First-principles data

Task: estimate the rev-vdW-DF2 result for atomic I adsorbed on Ni/Si-terminated NiSi(111) precovered with 13.0 O per nm² (1.16 nm² cell) (remark: the surface itself rearranges; the layer rearranges into a lower form than its reference; may include a further rebuilding of the surface).
Answer: shortest I-Si distance (adsorbate I, surface Si) 2.61 Å and shortest I-Ni distance (adsorbate I, surface Ni) 2.68 Å

Q: What does rev-vdW-DF2 give for I* on Si-terminated tetragonal MoSi2(112) pre-covered with 4.0 N(CH3)2 nm⁻² (1.24 nm² cell)?
A: The shortest I-Si distance (adsorbate I, surface Si) is 2.61 Å.

Q: What does rev-vdW-DF2 give for additional I atom adsorbed on the Si-terminated (110) surface of Mo3Si carrying 6.7 preadsorbed I per nm² (1.35 nm² cell)?
A: The shortest I-Si distance (adsorbate I, surface Si) is 2.72 Å.